compound	space group	method	result
CrCuBaF7	Cc, no. 9	r²SCAN+U	gap slope with pressure 5.2 meV/GPa; calculated gap slope with log volume -0.36 eV; calculated least direct gap slope with log volume -0.34 eV; log moment slope with log volume 0.02; hydrostatic bulk modulus 68.2 GPa
Sn2CaBa3	Ibam, no. 72	DFT-r2SCAN	gap slope with pressure -141 meV/GPa; calculated gap slope with log volume 2.53 eV; calculated least direct gap slope with log volume 2.53 eV; hydrostatic bulk modulus 18.0 GPa
NaLiSi2O5·2H2O	C2/c, no. 15	DFT-r2SCAN	gap slope with pressure 102 meV/GPa; calculated gap slope with log volume -5.28 eV; calculated least direct gap slope with log volume -5.28 eV; hydrostatic bulk modulus 52.0 GPa
TaF5	Pnma, no. 62	r²SCAN+rVV10	gap slope with pressure -14.0 meV/GPa; calculated gap slope with log volume 0.21 eV; calculated least direct gap slope with log volume 0.07 eV; hydrostatic bulk modulus 15.1 GPa